compound & symmetry & system & functional & remark & result \\
\hline
dissociation of adsorbed SiF$_{3}$ into adsorbed SiF$_{2}$ and F on Ru(0001) & - & - & rev-vdW-DF2 & this method missed its lab check & activation barrier from the adsorbed reactant 1.09 eV \\
amorphous ternary oxide containing indium and gallium in a mole ratio of 3 to 1 & - & In atom (bonded to 5 O and 1 H; to 6 O without the defect; 1.97 Å from the defect) at an O vacancy holding one H (charge -1; as H on metal; the missing O was bonded to 2 In and 2 Ga; nearest metals Ga at 2.0 Å, In at 2.2 Å, In at 2.4 Å, Ga at 2.5 Å and Ga at 3.3 Å) & r2SCAN & such values missed their lab check, which had only other elements; a learned potential made the glass; it may ionize in a larger cell; metals trap two of the electrons, and in HSE06 such forms are almost never as stable as charge +1; includes a lasting rearrangement of the glass & quadrupole coupling C_Q of ¹¹⁵In -158 MHz; field-gradient asymmetry η 0.59 \\
gaseous InMe2(NMe2)⁻ & - & doublet, anion of: (dimethylamido)dimethylindium & ωB97X-D3(BJ) & - & In-C distance (center to ligand) 2.219 Å; In-N distance 2.142 Å; C-In-C angle 113 degrees; C-In-N angle 104 degrees \\
a free-standing (011) film of 4 cation layers cut from polar orthorhombic (Pca21) ZrO2 & - & polar axis c, with 1 × (F⁻ added on the positive face and O replaced by F on the negative face) per 38 Å² cell & r2SCAN+rVV10 & not checked against measurements & spacing between cation layers 1 and 2 (counted from the polarization's positive face) 1.361 Å; spacing between cation layers 2 and 3 (counted from the polarization's positive face) 2.065 Å; spacing between cation layers 3 and 4 (counted from the polarization's positive face) 1.559 Å \\
near-interface regular Ga–O bond, a-HfO$_{2}$ on a-InGaZn$_{4}$O$_{7}$ & - & 2.1 Å into the amorphous InGaZn4O7 from interface 1, total charge 0, reaction: Ga-O + H2 → Ga-H + H-O & r2SCAN+rVV10 & one path at one site in one model; the products have a lower arrangement; not checked against measurements & energy of the final state relative to the neutral site alone and H2 in the gas 0.92 eV \\
gas-phase dissociative ionization e⁻ + ScCp → Sc + Cp⁺ + 2 e⁻ & - & - & PBE0-D3(BJ)//ωB97X-D3(BJ) & not checked against measurements & thermochemical threshold energy at 0 K 12.02 eV \\
gaseous GeMeI3⁻ & - & doublet, anion of: triiodo(methyl)germane & ωB97X-D3(BJ) & - & Hirshfeld charge on the Ge atom 0.13 e; Hirshfeld charge on the methyl ligand -0.18 e; least positive Hirshfeld charge on one I atom -0.32 e; most positive Hirshfeld charge on one I atom -0.31 e; Hirshfeld spin population on the Ge atom 0.31; Hirshfeld spin population on the methyl ligand 0.04 \\
reaction AlH3* + CuCl* → AlH3Cl* + Cu* on Cu(111) & - & - & RPBE//rev-vdW-DF2 & this method puts whole depositions too far uphill & reaction energy (each species adsorbed separately) -0.57 eV \\
non-crystalline InGaZnO$_{4}$ formed by cooling at 270 kelvin per picosecond & - & O atom (bonded to 1 In and 2 Ga; 3.15 Å from the defect) at an O vacancy (charge +2; the missing O was bonded to 1 In, 1 Ga and 1 Zn; nearest metals Ga at 1.7 Å, Zn at 2.4 Å, In at 2.9 Å, Zn at 3.1 Å and In at 3.6 Å) & r2SCAN & not checked against measurements; a learned potential made the glass; the structure isn't a minimum in HSE06; without the cell's charged background, about 0.2 eV higher per unit of positive charge; with the core hole its sign may differ & initial-state O 1s binding-energy shift (relative to its element's mean in the defect-free film) 0.12 eV; initial-state O 1s binding-energy shift (relative to the same atom without the defect) 0.35 eV \\
gas-phase dissociative electron attachment e⁻ + In(MeCp)Me2 → InMe2 + MeCp⁻ & - & - & r2SCAN-D4//ωB97X-D3(BJ) & not checked against measurements & thermochemical threshold energy at 0 K 0.83 eV \\
gas-phase electron-impact dissociative ionization e + Sc(OH)$_{3}$ → Sc(OH)$_{2}$⁺ + OH + 2e & - & - & r2SCAN-D4//ωB97X-D3(BJ) & not checked against measurements & thermochemical threshold energy at 0 K 11.22 eV \\
(2×1)-reconstructed Si(100) surface with each dimer atom capped by a single F & - & etch step (*Si)CF3 + HF(g) → *SiF + CHF3(g) (HF breaking the last C-Si back bond; once the site has reacted with 2 F2; C in place of the reacting Si atom), 1.18 nm² cell & transition-state theory on HSE06-D3(BJ)//r2SCAN+rVV10 with a CCSD(T) cluster correction & r2SCAN+rVV10 missed its lab check on barriers & log10 of the rate of crossing the barrier in s⁻¹ (from the gas at 1 Torr, per free site, 25 °C) -29.5; log10 of the rate of crossing the barrier in s⁻¹ (from the gas at 1 Torr, per free site, 250 °C) -15.4; log10 of the rate of crossing the barrier in s⁻¹ (from the gas at 1 Torr, per free site, 600 °C) -7.8; log10 of the rate constant of crossing the barrier in s⁻¹ (from the adsorbed state, 25 °C) -23.4; log10 of the rate constant of crossing the barrier in s⁻¹ (from the adsorbed state, 250 °C) -7.9 \\
MgCl2(10-14) & - & reaction Mg(Me2amd)* + Cl* → Mg vacancy + MgCl(Me2amd)(g) (Me2amd = N,N'-dimethylacetamidinate) at a top Mg atom (originally bonded to 5 Cl), 1.56 nm² cell & RPBE//r2SCAN+rVV10 & not checked against measurements & desorption energy of the etch product 1.30 eV \\
an adlayer of atomic N on Al/Ni-terminated NiAl(110) & - & 0.94 nm² cell & RPBE//rev-vdW-DF2 & not checked against measurements; lies above a mixture of thinner and denser layers in rev-vdW-DF2 & mean formation energy per adsorbate (4.3 per nm², against N2(g)) 0.42 eV \\
SiH2(NMe2)2 adsorbed on hydroxylated monoclinic HfO2(-111), with 2.3 terminal OH and 2.3 bridging OH per nm² & - & coverage 0.76 per nm², intact & r2SCAN+rVV10 & a bond of the surface opens & shortest bond from adsorbate N to surface Hf 2.44 Å; shortest bond from adsorbate H to surface Hf 2.02 Å; shortest bond from adsorbate Si to surface O 1.72 Å; largest change in Si-H bond length on adsorption 0.132 Å; largest change in Si-N bond length on adsorption 0.104 Å; largest change in C-N bond length on adsorption 0.041 Å \\
methyl-terminated OSG (SiCOH) with Me/Si ≈ 0.33 (Si$_{30}$C$_{10}$O$_{55}$H$_{30}$ cell) & - & one N2 molecule, at one cell's bottleneck, centred 1.34 Å from the nearest atom of the undisturbed glass, closest contact N to H 2.47 Å & rev-vdW-DF2 on r2SCAN+rVV10 geometries & not checked against measurements; the glass is a bond-switching model; a structure isn't fully relaxed & barrier to diffusion (highest point of the easiest path through the glass, relative to the lowest site) 0.92 eV \\
bare Mo(110) slab & - & Mo(CO)6 adsorbed on a full inhibitor layer of hexafluoroacetylacetone (enol) (bound by Hhfac → C5HO2F6* + ½ H2; 2.6 per nm²), 1.54 nm² cell & transition-state theory on r2SCAN+rVV10 & not checked against measurements; with estimated vibrations & Arrhenius activation energy of molecular desorption (250 °C) 0.37 eV; log10 of the prefactor of molecular desorption in s⁻¹ (250 °C) 16.4; log10 of the rate constant of molecular desorption in s⁻¹ (150 °C) 11.9; log10 of the rate constant of molecular desorption in s⁻¹ (250 °C) 12.8 \\
clean CoSi$_{2}$(111) with the surface stacking sequence Si/Co/Si & - & C atom (bonded to 3 C and Pt) of intact adsorbed Pt(MeCp)Me3, coverage 0.91 per nm² & r2SCAN on r2SCAN+rVV10 geometries & - & Bader charge of C (ground state) -0.10 e; Bader charge of C (with the core hole, counting its charge) -1.20 e; adsorbate's gain of Bader electrons with the core hole (which overstates the charge transfer) 0.58 \\
amorphous Si$_{3}$N$_{4}$ with surface densities of 4.3 NH$_{2}$ and 4.3 NH per nm² & - & reaction [C5H9O2]* + Ru(EtCp)2 → EtCp* + [C5H9O2]Ru(EtCp) (Ru(EtCp)2 = bis(ethylcyclopentadienyl)ruthenium) at a full inhibitor layer of pivalic acid (bound by tBuCOOH + NH2* → C5H9O2* + NH3; 3.4 per nm²), less one molecule per cell,, 1.16 nm² cell, gas at 10 Pa & transition-state theory on r2SCAN+rVV10 & not checked against measurements; from a constrained structure, not a true saddle; its edge-sharing tetrahedra may be unusually reactive; one patch of a glass that a learned potential made; the final products' energy is unknown; the slab has a lower form; with estimated vibrations & log10 of the net rate per site in s⁻¹, ignoring competing reactions (150 °C) -67.4; log10 of the net rate per site in s⁻¹, ignoring competing reactions (250 °C) -54.8; log10 of the net rate per site in s⁻¹, ignoring competing reactions (350 °C) -46.2 \\
diamond-cubic germanium & Fd$\bar{3}$m, no. 227 & $\mathrm{Ti_{Ge}}$ defect, in its lowest form at each charge & r2SCAN & - & isotropic principal value of the elastic dipole (positive if it expands the crystal) (charge 0) 3.4 eV \\
attack of water that breaks the Ge–Ge bond of the SiGe cluster model Ge(GeH$_{3}$)(SiH$_{3}$)(OH)-GeH$_{3}$ in the aqueous phase & - & 3 further explicit waters, in pure water, direct path with no adduct & ωB97M-V/C-PCM//B3LYP-D4 & this method missed its lab check; the change with temperature is unreliable; ωB97M-V's barriers for Ge and SiGe are far above those from measured etch rates & log10 of the Eyring rate per bond in s⁻¹ (80 °C, in pure water) -10.5; log10 of the Eyring rate per bond in s⁻¹ (160 °C, in pure water) -7.6 \\
TiCl$_{4}$(ads) on bare α-phase Al$_{2}$O$_{3}$(0001) & - & coverage 0.73 per nm², intact & r2SCAN+rVV10 & partly dissociated, with a bond stretched by over 18% & shortest bond from adsorbate Cl to surface Al 2.21 Å; shortest bond from adsorbate Ti to surface O 1.96 Å; largest change in Ti-Cl bond length on adsorption 0.490 Å \\
SrNi$_{5}$P$_{3}$ & Cmcm, no. 63 & r2SCAN structure, axes a < c < b & r2SCAN+SOC & - & mean Fermi velocity 2.97 ×10⁵ m/s \\
a-SiO$_{2}$ (4.1 OH/nm²) & - & reaction C4H11O2Si* + H* → C4H10 + H2O2Si* at a full inhibitor layer of butyltrihydroxysilane (bound by Si(nBu)(OH)3 + H* → SiC4H11O2* + H2O; 2.8 per nm²), 1.45 nm² cell & optB88-vdW//r2SCAN+rVV10 & r2SCAN+rVV10 missed its lab check on layers' densities and losses; one patch of a glass that a learned potential made; the slab has a lower form & reaction energy (to the adsorbed products) -0.85 eV; reaction energy (to the separated products) -0.31 eV; desorption energy of the gaseous product 0.54 eV \\